{"formula": "bare Ir(111)", "case": "surface Ir atom (bonded to 9 Ir, and to C of the adsorbate; 0.2 Å above the adsorbate-free surface's top heavy atom; one of 2 alike) beside intact adsorbed W(CO)6, coverage 0.98 per nm²", "xc": "RPBE ΔSCF on r2SCAN+rVV10 geometries", "remark": "its lab check passed, but had no case like this; at best metastable, as a reacted form is lower", "iridium 4f7/2 electron binding energy below the Fermi level after calibration against a single experimental peak [eV]": 60.65, "ΔBE(Ir 4f7/2) vs. the substrate peak [eV]": -0.16}